Calculated properties

Q: What does r2SCAN meta-GGA give for TeO2 (Pbcn)?
A: The formation energy is -1.04 eV/atom.
In experiments on TeO2 (P41212), the formation enthalpy is -1.11 eV/atom (298 K).